Computed values

Task: estimate the DFT-HSE06 result for atomic fluorine adsorbed on suspended monolayer 2H-WS2 subjected to 2% equibiaxial tension.
Answer: ground-state charge for electron chemical potential at midgap 0.00 e, q_max (stable charge states) 1 e and lowest stable charge state -1 e